Simulation summary

hexagonal Tl3Br2I [P-6m2, hexagonal]
functional: PET-MAD-S 1.6 (machine-learned potential)
V/N: 39 Å³ per atom

Cs2LiSbIBr5 [Cm]
functional: DFT (PBE)
effective mass of electrons: 0.19 m0

LuH2, (111) film, about 14 Å thick, with I for the outermost H
functional: DFT (PBEsol)
N(E) within ~0.2 eV of EF: 0.151 states/eV per atom

rhombohedral ordered NaCl0.8Br0.2 [R-3m, rhombohedral], neutral H interstitial (H_i), 30-atom cell
functional: DFT (PBEsol)
displacement d_max of the most displaced host atom: 0.128 Å

tetragonal ruthenium iridium silicide RuIrSi2 [P4/mmm, tetragonal], (110) face, 19.0 Å film
functional: r2SCAN meta-GGA
average nearest-neighbor distance: 2.479 Å
vertical distance between the film's topmost and bottommost nuclei: 17.08 Å
shortest nearest-neighbor distance: 2.360 Å

orthorhombic ordered Cd0.5Zn0.5Se0.25Te0.75 [Pmm2, orthorhombic], neutral Te antisite on the Se site (Te_Se), 32-atom cell, from the pure elements
functional: DFT-LDA
remark: doubtful: it includes the strain energy of another functional's geometry
formation energy: 0.2 eV

Ga3Te4 [I41/amd], Sn substituting for Ga (6-fold site), 1 in 12
functional: r2SCAN meta-GGA
remark: doubtful: it includes the strain energy of another functional's geometry
substitution energy: 0.2 eV

orthorhombic ordered Ta0.5Nb0.5N [Pmm2, orthorhombic]
functional: revPBE
N(E) within ~0.4 eV of EF: 0.086 states/eV per atom